We ran r²SCAN on LaLiP2 [P2_1/m, no. 11] and found that its theoretical density is 4.25 g/cm3, its signed distance to the hull of all other phases (positive above) is 37 meV atom⁻¹, its atomization energy per atom is 4.25 eV/atom and its DOS at the Fermi level is 0.08 per eV per atom.

When Sillén-type BiBaO2Br is calculated with r²SCAN, the theoretical density is 6.51 g/cm3, the signed distance to the hull of all other phases (positive above) is -70 meV atom⁻¹ and the atomization energy per atom is 4.41 eV/atom.

When Cu2S [P42_12, no. 90] is calculated with r²SCAN+rVV10, the theoretical density is 5.42 g/cm3, the signed distance to the hull of all other phases (positive above) is 51 meV atom⁻¹, the atomization energy per atom is 3.95 eV/atom and the DOS at the Fermi level is 0.03 per eV per atom. In experiments on Cu2S (P21/c), the density is 5.76 g/cm³ (295.55 K, 99.8% pure). In experiments on Cu2S (phase not stated), the cohesive energy is 3.55 eV per atom (heats of formation).

When CuV2S4 [Fd-3m] is calculated with r²SCAN, the theoretical density is 4.07 g/cm3, the signed distance to the hull of all other phases (positive above) is 20 meV atom⁻¹, the atomization energy per atom is 4.58 eV/atom and the DOS at the Fermi level is 0.53 per eV per atom. Experimentally, CuV2S4 (Fd-3m) has a density of 4.12 g/cm³ (spinel, X-ray density).

When Cu2Ni3LaAs3 [Cmcm, no. 63] is calculated with r²SCAN, the theoretical density is 8.02 g/cm3, the atomization energy per atom is 4.34 eV/atom and the DOS at the Fermi level is 0.56 per eV per atom.

We ran r²SCAN on CsO3 [P2_1/m, no. 11] and found that its theoretical density is 3.69 g/cm3, its signed distance to the hull of all other phases (positive above) is 67 meV atom⁻¹ and its atomization energy per atom is 2.96 eV/atom.

We ran r²SCAN+rVV10 on rhombohedral Sb2Te3 and found that its theoretical density is 6.33 g/cm3, its signed distance to the hull of all other phases (positive above) is -36 meV atom⁻¹ and its atomization energy per atom is 2.75 eV/atom. In experiments on it, the density is 6.5 g/cm³ (rhombohedral) and the cohesive energy is 2.53 eV per atom (heats of formation).

We ran r²SCAN on r-BS [R-3m, no. 166] and found that its theoretical density is 2.46 g/cm3 and its atomization energy per atom is 5.05 eV/atom.